alpha-sodium tetraborate was studied in vdW-DF-cx, where its ΔH_f equals -2.42 eV per atom. Measurements on Na2B4O7 (P-1) find a formation enthalpy of -3291 kJ/mol, or -2.624 eV/atom (triclinic, 298 K).